Task: estimate the r2SCAN result for BaPd2In3 in Cmcm.
Answer: resistivity–mean free path product along the worst axis 21.8 ×10⁻¹⁶ Ω m²

Q: What does r2SCAN+rVV10 give for RbLiTlI3 in P21/m?
A: The average Bader volume of Rb is 30.1 Å³, the average Bader volume of Li is 4.2 Å³, the average Bader volume of Tl is 32.9 Å³ and the average Bader volume of I is 56.0 Å³.

Task: estimate the HSE06 result for BiNi2Te2 in P63/mmc.
Answer: calculated bandgap 0.0 eV

Task: estimate the r2SCAN result for orthorhombic AgPdSbO₄ in Imma.
Answer: formation energy relative to the convex hull 100 meV/atom, E_coh 3.87 eV per atom, density ρ 7.00 g/cc and heat of formation with spin-orbit effects included -0.883 eV per atom